First-principles data

transition-state theory on optB88-vdW//r2SCAN+rVV10 (no better than guessing on published processes) predicts that the initial uptake of (benzene)(1,3-cyclohexadiene)ruthenium after the inhibitor aniline (100 Pa; a layer with a one-molecule gap in each cell wherever it stays) on bare Ru(0001) as against amorphous SiO2 with 4.1 × 10¹⁴ OH/cm² (precursor at 10 Pa) (remark: r2SCAN+rVV10 missed its lab check on sticking probabilities; first steps on ideal surfaces, not a film's selectivity; one patch of a glass that a learned potential made; the limits are for a further step that takes 1 s or no time; the slab has a lower form; this approach missed its lab check on selectivity; uptake on Ru(0001) may be too high; uptake on SiO2 may be too low) has a lower bound on log10 of the ratio of uptake rates, Ru(0001) to SiO2, at 150 °C of 0.0, a lower bound on log10 of the ratio of uptake rates, Ru(0001) to SiO2, at 250 °C of 0.6, a lower bound on log10 of the ratio of uptake rates, Ru(0001) to SiO2, at 350 °C of 1.3, a log10(uptake rate on Ru(0001) / uptake rate on SiO2) at 150 °C, upper limit of 1.1, a log10(uptake rate on Ru(0001) / uptake rate on SiO2) at 250 °C, upper limit of 4.5 and a log10(uptake rate on Ru(0001) / uptake rate on SiO2) at 350 °C, upper limit of 6.9.